According to r2SCAN, beta-tellurium(VI) oxide has an average electron effective mass of 0.56 mₑ. According to r2SCAN, BeSiN2 in Pmc21 has an average electron effective mass of 0.48 mₑ. According to r2SCAN, KBiO₂ in No. 15 has an average electron effective mass of 0.67 mₑ. According to r2SCAN, LaCuS2 in P21/c has an average electron effective mass of 0.71 mₑ. At the r2SCAN level, CuZnGeSi₂As₅ in No. 1 shows an average electron effective mass of 0.21 mₑ. At the r2SCAN+rVV10 level, BaCuSi₂As₃ in No. 11 shows an average electron effective mass of 0.28 mₑ. At the r2SCAN level, sulvanite-type copper vanadium selenide shows an average electron effective mass of 2.03 mₑ. At the r2SCAN level, Sc3AsSe2Cl2 in Immm shows an average electron effective mass of 0.72 mₑ. According to PBEsol, Li₂HfN₂ in No. 164 has an average electron effective mass of 0.68 mₑ. At the r2SCAN level, SrSnN2 in R-3m shows an average electron effective mass of 0.18 mₑ. At the r2SCAN+D4 level, β-GaS in P63/mmc shows an average electron effective mass of 0.54 mₑ. According to r2SCAN, Zn3Be2Te5 in C2 has an average electron effective mass of 0.39 mₑ. At the r2SCAN level, kesterite-type copper zinc tin sulphide shows an average electron effective mass of 0.14 mₑ. According to r2SCAN, disilver selenide in No. 129 has an average electron effective mass of 0.24 mₑ. Experimentally, Ag2Se (P212121) has an electron mass of 0.1 m_e (in equilibrium with selenium). According to r2SCAN+rVV10, Tl₂TeO₆ in No. 150 has an average electron effective mass of 0.15 mₑ. At the r2SCAN level, BaHfN₂ in No. 129 shows an average electron effective mass of 0.34 mₑ.